formula	case	theory	remark	ionization rate constant K_iz for Maxwellian electrons at T_e = 2 eV [m³/s]	ionization rate constant K_iz for Maxwellian electrons at T_e = 3 eV [m³/s]	ionization rate constant K_iz for Maxwellian electrons at T_e = 5 eV [m³/s]	ionization rate constant K_iz for Maxwellian electrons at T_e = 10 eV [m³/s]
gaseous Mo(NtBu)F	name: (tert-butylimido)fluoromolybdenum	binary-encounter-Bethe (BEB) theory on Hartree-Fock orbitals with an ωB97M-V threshold	not checked against measurements; Hartree-Fock's electronic state may differ from DFT's	4.8e-16	3.3e-15	2.1e-14	1.1e-13
gaseous Cu(NH2)	name: amidocopper	binary-encounter-Bethe (BEB) theory on Hartree-Fock orbitals with an ωB97M-V threshold	not checked against measurements; Hartree-Fock's electronic state may differ from DFT's	2.9e-16	1.8e-15	9.4e-15	4.2e-14
gaseous MoOF3	name: trifluorooxomolybdenum	binary-encounter-Bethe (BEB) theory on Hartree-Fock orbitals with an ωB97M-V threshold	not checked against measurements; Hartree-Fock's electronic state may differ from DFT's	4e-17	4.1e-16	3.8e-15	2.9e-14
gaseous SeH(OiPr)	name: hydrido(isopropoxo)selenium	binary-encounter-Bethe (BEB) theory on Hartree-Fock orbitals with an ωB97M-V threshold	not checked against measurements	3.8e-16	2.8e-15	1.8e-14	9.1e-14
gaseous HfOI	name: iodooxohafnium	binary-encounter-Bethe (BEB) theory on Hartree-Fock orbitals with an ωB97M-V threshold	not checked against measurements; Hartree-Fock's electronic state may differ from DFT's	7.8e-16	4.7e-15	2.4e-14	9.9e-14
gaseous SiMe3(NHtBu)	name: (tert-butylamino)trimethylsilane	binary-encounter-Bethe (BEB) theory on Hartree-Fock orbitals with an ωB97M-V threshold	not checked against measurements	5.1e-16	4.1e-15	2.9e-14	1.6e-13